Computed values

According to HSE06+D3, a two-dimensional crystal of monoclinic AgNCO [P21/m] (1 ML) has an electron affinity of 3.39 eV.

At the PET-OMat-S (machine-learned potential) level, C_Al^{0} (3-fold site) in hexagonal Al3GdC3 [P63/mmc] (vs. pure elements, 42 atoms/cell) shows a formation energy of 4.36 eV.

At the LDA level, a vanadium substitutional on Hf (next to 6 S) in a sheet of SnHf2S5Se (site fraction 1/6) shows a work function of 6.18 eV.

According to HSE06, Pb_V in tetragonal V2MnO4 [I41/amd] (site fraction 1/8) (remark: not the ground state) has a density of states within about 0.4 eV of the Fermi level of 0.045 states/eV per atom, a spin polarisation near the Fermi level of 99.37 %, a net spin moment of the cell of 33 μB and a largest spin moment on one atom of 4.264 μB.

According to PBEsol+U, Al_Ti in ilmenite TiNiO3 [R-3] (site fraction 1/8) (remark: not the ground state) has a net spin moment of the cell of 15 μB and a largest spin moment on one atom of 1.735 μB.

At the PBEsol level, Sc substituting for Hf (site 2 of 2) in Hf3Ta2NbC6 [P-3m1] (1 in 9) shows a density of states within about 0.4 eV of the Fermi level of 0.272 states/eV per atom.

At the PBEsol level, rhombohedral AlScLa2O6 [R-3] (remark: doubtful: the cell and its end members may not have kept one structure) shows an energy of mixing from LaAlO3 and LaScO3 in the R-3c structure of 7.573 meV/atom.

At the HSEsol level, orthorhombic CrMg5Si6O18 [Ima2] (widely separated impurity pair) shows a calculated widest gap near the Fermi level of 3.714 eV, a calculated gap between filled and empty levels of 3.714 eV, a net spin moment of the cell of 8 μB and a largest spin moment on one atom of 3.316 μB.

According to PBEsol, a (001)-oriented orthorhombic AlNi5 surface [Pmmn] (9.9 Å thick film) has a surface energy of 2.55 J/m2.

According to r2SCAN+SOC, Ir_Ti in C11b PdTi2 (site fraction 1/18) has a density of states within about 0.4 eV of the Fermi level of 0.796 states/eV per atom.

According to PBEsol, tetragonal Ag4BaSb2 [P42/mnm] has a formation energy of -0.33 eV/atom.

At the r2SCAN level, tetragonal Ta2TiGe2 [P4/mbm] shows a formation energy of -0.47 eV/atom.

At the HISS level, a (10-10)-oriented trigonal PtCo2Te6 surface [P-31m] (11.6 Å thick film) shows a calculated band gap of 0.00 eV.

According to LDA, a (110)-oriented monoclinic AuCsSe3 surface [C2/c] (11.0 Å thick film) has an ionization potential of 5.04 eV.

According to r2SCAN, Cl substituting for Te in AgSbTe2 [Fd-3m] (12.5% Cl) (remark: doubtful: the k-mesh, or the interpolation on it, may be too coarse) has a mean distance from the doped site to its 6 nearest neighbours of 2.991 Å and a change in volume per atom of -0.846 %.

According to HSE06, tetragonal InZn2Rh4Mg [P4/mmm] has a density of states within about 0.4 eV of the Fermi level of 0.326 states/eV per atom.